{"formula": "Sc₂HI₃", "sg": "C2/m, no. 12", "xc": "r2SCAN+rVV10", "net magnetization [μ_B/atom]": 0.00}
{"formula": "Pr₃AsS₅Cl₂", "sg": "Cc, no. 9", "xc": "r²SCAN", "bulk modulus divided by modulus of rigidity": 2.33, "vl [km s⁻¹]": 4.47, "shear wave velocity [km s⁻¹]": 2.33, "Debye velocity [km s⁻¹]": 2.61, "Debye temperature θD [K]": 267, "minimum lattice thermal conductivity κ_min [W m-1 K-1]": 0.60}